Formula  Space group  Case  Theory  Result
SiI2  P-3m1  -  r2SCAN+rVV10  volume 34.1 Å3/atom
RbBa4Zr4N8F  I4/mmm  gap: G0W0, wavelength: 193, period: 100, width: 30, height: 150  Meep, on r2SCAN with the gap of G₀W₀@r2SCAN  extinction ratio of the wire-grid polariser at a wavelength of 193 nm 40.8 dB; transmission of the wire grid at 193 nm 26 %
CaAl2SiS6  Cmce  -  GGA-PBEsol  volume 21.9 Å3/atom
Cu4SnP10  R3m  temperature: 300  Boltzmann equation in PET-MAD, on a structure that the potential relaxed and DFT didn't  wave-like tunneling fraction of κL at 300 K from the Boltzmann transport equation with a machine learning potential 6.00 %; relative contribution of four-phonon processes to the scattering of heat-carrying modes at 300 K, from the Boltzmann transport equation with a machine-learned potential 12.0 %; phonon mean free path at 50% cumulative lattice thermal conductivity at 300 K (BTE, machine-learning potential) 9.3 nm; phonon thermal conductivity along a at 300 K from the BTE with MLIP force constants 2.43 W/(m K); κL along b at 300 K (BTE, MLIP) 2.43 W/(m K); c-axis κ_lat at 300 K from Boltzmann transport with a machine-learned force field 2.43 W/(m K)